First-principles data

| compound | symmetry | system | theory | remark | result |
|---|---|---|---|---|---|
| ZrNi₆Al | P4/mmm | P = 16 GPa | GGA-PBEsol | - | calculated E_gap 0.00 eV |
| SrCa₅O₆ | C2/m | - | r²SCAN+rVV10 | - | mh* (harmonic average over directions) 0.877 mₑ |
| MoVSi | P4/nmm | - | GGA-PBEsol | - | c-axis resistivity scaling figure of merit (ρ0λ) 27.41 10⁻¹⁶ Ω m² |
| TaFe₂In | Fm-3m | - | LDA | - | heat of formation -0.17 eV per atom |
| KLu₂FeSe₆ | R-3 | - | r²SCAN | - | volume per atom 28.2 Å³ per atom |
| Sr₃InO | Pm-3m | ε_biax = +2% in the (001) plane | r²SCAN | - | c-axis resistivity scaling figure of merit (ρ0λ) 16.73 10⁻¹⁶ Ω m²; total energy per atom referenced to zero strain 0.712 meV atom⁻¹; half-trace of the in-plane stress tensor (compression negative) 0.441 GPa |
| MgZrCo | Cmcm | - | GGA-PBEsol | - | volume per atom 18.0 Å³ per atom |
| NaO₃ | P2₁ | under uniaxial strain of -1% in the [001] direction | PET-OMat-S (machine-learned potential) | without LO-TO splitting | highest optical phonon frequency at Γ 1053 cm^-1 |